- Sr2HfTiO6 (P4/mmm): AM05 (remark: doubtful) effective mass of electrons 0.65 m_0